DFT results

Ru (space group P6₃/mmc), free-standing 0.64 nm diameter [0001] nanowire, 10 atoms per repeat / RPBE on rescaled r2SCAN geometries / maximum magnetic moment per atomic site 1.59 Bohr magnetons / minimum atomic magnetic moment m_min (negative when opposite to the largest moment) -0.86 Bohr magnetons / signed sum of atomic magnetic moments in the 10-atom cell 2.91 Bohr magnetons
gas-phase dissociative electron attachment e⁻ + AlMe(nPr) → Al(nPr) + CH3⁻ / CCSD(T)//ωB97X-D3(BJ) (remark: not checked against measurements) / 0 K thermochemical limit for the reaction 1.81 eV
methylated amorphous SiO2 (a model of SiOCH), with 2.8 Si-CH3 and 1.4 OH per nm², reaction [C5H9O2]* + Ru(tmm)(CO)3 → [C5H9O2]Ru(tmm)(CO)2* + CO (Ru(tmm)(CO)3 = tricarbonyl(trimethylenemethane)ruthenium) at a full inhibitor layer of pivalic acid (bound by tBuCOOH + OH* → C5H9O2* + H2O; 0.7 per nm²), 1.45 nm² cell / r2SCAN+rVV10 (remark: not checked against measurements; one patch of a glass that a learned potential made; the slab may have a lower form) / energy of the adsorbed products relative to the separated reactants 1.39 eV / net reaction energy with reactants and products at infinite separation 1.40 eV
B-Nb2O5 (space group C2/c), interstitial Ru / HSE06 (remark: a lower state may be missing; a further charge may be stable; this method missed its lab check) / minimum stable charge q_min 0.00 e
gaseous Ta((CH3)3CN)(N(CH3)2)2(SiH3) / ωB97X-D3(BJ) / dipole moment μ 3.64 D
EtSH adsorbed on fluorinated monoclinic HfO2(001), with 7.6 bridging F per nm², coverage 0.95 per nm², intact / rev-vdW-DF2//r2SCAN+rVV10 (remark: not checked against measurements; one of several forms of this termination; the surface is metastable, as it has a lower form) / adsorbate binding energy Eb (more negative = stronger binding) -1.03 eV
Os (space group P6₃/mmc), free-standing 0.69 nm thick (11-20) film, 5 atomic layers, 300 K, current along [0001] / RPBE on rescaled r2SCAN geometries (remark: not checked against measurements) / ballistic conductance per unit width for a Fermi level shift of -0.2 eV 11.7 G₀/nm / ballistic conductance per unit width for a Fermi level shift of -0.1 eV 12.1 G₀/nm / ballistic conductance per unit width for a Fermi level shift of +0.1 eV 11.0 G₀/nm / ballistic conductance per unit width for a Fermi level shift of +0.2 eV 11.5 G₀/nm
tetragonal TiBaO₃ (space group P4mm), Si on the O site (Si_{O}), on the 1b site with 2 Ti neighbours at a mean 2.05 Å / r2SCAN with HSE06 band edges (remark: the perfect host is probably unstable at 0 K) / E_ZPL (hole capture, initial charge +2) 2.72 eV / Franck–Condon shift for hole capture at charge +2 0.59 eV / ⟨ħω⟩ (h⁺ capture, initial q = +2) 80 meV / Huang–Rhys factor S (lower bound, hole capture, q = +2) 7.4 / ΔEb (classical, nonradiative hole capture, q = +2) 1.91 eV / free-to-bound emission linewidth at 300 K (hole capture in charge state +2) 0.54 eV
monoclinic gallium sesquioxide, substitutional technetium impurity at the gallium site, in its lowest form at each charge / r2SCAN (remark: the supercell may bias an open shell's anisotropy; not checked against measurements) / lowest principal elastic dipole moment at charge +2 and EF = Ev (positive sign: defect expands the lattice) 1.7 eV / median eigenvalue of Pij for q = +2 and EF = Ev (positive = lattice expansion) 4.5 eV / largest principal value of the elastic dipole tensor in charge state +2 with the Fermi level at the VBM (positive for lattice expansion) 6.5 eV
amorphous InGaZnO4 of low density (5.24 g/cm³), O atom (bonded to 1 Ga and 2 Zn; 3.16 Å from the defect) at interstitial H (charge -1; as H on metal; nearest metals In at 1.9 Å, In at 2.1 Å, Ga at 3.1 Å, Ga at 3.1 Å and Zn at 3.4 Å) / r2SCAN (remark: such values missed their lab check; a learned potential made the glass; usually not the lowest form at this charge) / C_Q(¹⁷O) 4.63 MHz / electric-field-gradient (EFG) asymmetry η 0.60
OH- and NH-terminated β-Si₃N₄(0001) (6.0 OH/nm², 6.0 NH/nm²), tetrakis(dimethylamido)hafnium adsorbed on a full inhibitor layer of bis(dimethylamino)dimethylsilane (bound by SiMe2(NMe2)2 + H* → SiC4H12N* + C2H7N; 2.0 per nm²), less one molecule per cell,, 1.50 nm² cell / optB88-vdW//r2SCAN+rVV10 (remark: not checked against measurements; the slab has a lower form) / molecular E_ads, negative for exothermic adsorption -1.43 eV
Ru(EtCp)2 adsorbed on bare Ta(110), coverage 0.81 per nm², intact / r2SCAN+rVV10 (remark: partly dissociated, with a bond stretched by over 18%; at best metastable, as a reacted form is lower in r2SCAN+rVV10) / closest bonding distance of adsorbate Ru to surface Ta 2.84 Å / closest bonding distance of adsorbate C to surface Ta 2.23 Å / closest bonding distance of adsorbate H to surface Ta 2.05 Å / largest adsorption-induced change in Ru-C bond length 0.594 Å / largest C-C bond length change, adsorbed minus free molecule 0.103 Å / largest adsorption-induced change in C-H bond length 0.077 Å
polar orthorhombic (Pca21) HfO2 with Mg on 3.12% of the cation sites and compensating vacancies on 1.56% of the O sites, (111) film at +1% biaxial strain, one quasi-random Hf31MgO63 cell, uniform polarization reversal with the polar and spacer layers swapping roles / HSE06 on r2SCAN+rVV10 geometries (remark: another path to the same state is lower) / calculated VBM–CBM gap (at the transition state) 5.65 eV
Nb5Se4 (space group I4/m), r2SCAN structure / PBEsol / ⟨vF⟩ 3.77 ×10⁵ m/s
TiN(111), with a full layer of O in the places of the next N, and H on one O in three, reaction O-H* + MoOF4 → O-MoOF3* + HF, 0.93 nm² cell / r2SCAN+rVV10 (remark: this method missed its lab check on barriers) / transition-state energy relative to the separated reactants -1.35 eV
W (space group Im3̄m), in tension along [210], other stresses relaxed / r2SCAN (remark: not checked against measurements) / critical engineering strain εc at peak tensile stress 12.5 %
gaseous SnEt3, name: triethyltin / ωB97M-V without VV10//ωB97X-D3(BJ) (remark: not checked against measurements) / mean electronic polarisability at zero frequency 18.4 Å3
the reaction Zn(C2H5)(acac)* → Zn(acac)* + C2H5* on Mo(110), acac: acetylacetonate / harmonic transition-state theory on RPBE//rev-vdW-DF2 (remark: a reactant or product has no intact minimum) / log10(kf/s⁻¹) at 200 °C 2.9 / log10(kf/s⁻¹) at 300 °C 4.3 / log10(kf/s⁻¹) at 400 °C 5.3 / log10 of the reactive uptake coefficient per gas-surface collision at T = 300 °C -4.9
InP(001)-2×2:H, neutral N atom on P's site, one H on each dimer, 1.39 nm² cell / HSE06-D3(BJ)//r2SCAN+rVV10 (remark: r2SCAN+rVV10 missed its lab check) / segregation energy from the ninth atomic layer to the top atomic layer (a covered site) (negative if favourable) -0.74 eV / segregation energy from the ninth atomic layer to the top atomic layer (a threefold site next to one anion) (negative if favourable) -0.38 eV / segregation energy from the ninth atomic layer to the third atomic layer (negative if favourable) -0.57 eV / segregation energy from the ninth atomic layer to the fifth atomic layer (negative if favourable) -0.03 eV / segregation energy from the ninth atomic layer to the seventh atomic layer (negative if favourable) -0.16 eV
3C-SiC (space group F-43m), vacancy of Si, 3C polytype, charge -1, spin 3/2, about Td symmetry, nucleus: Si with 4 C at 1.88 to 1.89 Å, 4.73 Å from the atom with the most spin, mean of 12 alike / HSE06 / N↑ − N↓ in the atom's Voronoi cell -0.001 electrons
diamond cubic Si (space group Fd3̄m), substitutional Cr atom (Cr_{Si}), charge -1, spin 3/2, about C3v symmetry, nucleus: Si with 4 Si at 2.32 to 2.36 Å, 3.8 Å from the atom with the most spin, mean of 3 alike / r2SCAN on HSE06 geometries (remark: the isotropic part lacks core polarization) / ²⁹Si isotropic hyperfine coupling constant -3.61 MHz / ²⁹Si dipolar hyperfine coupling T (A∥ = a_iso + 2T) 0.20 MHz
oxygen vacancy (V_O) in amorphous indium gallium zinc oxide with In:Ga:Zn = 3:2:1, 174-atom sample no. 3, Fermi level at the conduction band minimum, against ½O2 / DD-PBE0 (remark: a learned potential made the glass; not checked against measurements) / formation energy at the most stable site in charge state +2 2.71 eV / formation energy at the most stable site in charge state 0 2.67 eV
Ga(CH₄N₂S)(H₂O)₅³⁺ (aq), octahedral, singlet, ligand bound by 1 S; ligand, in any protonation state: thiourea / ωB97M-V/SMD//B3LYP-D4 with no outer waters / intrinsic atomic orbital partial charge on gallium 1.21 e / intrinsic atomic orbital charge on the thiourea ligand 0.54 e / ⟨q_IAO⟩ of the H₂O ligands 0.25 e / maximum hydrogen IAO charge 0.457 e
one Fe atom on free-standing graphene with a 21.8° tilt boundary of pentagons and heptagons / HSE06+rVV10 on r2SCAN+rVV10 geometries (remark: not checked against measurements) / permeation barrier across the sheet, referenced to the landing site 4.80 eV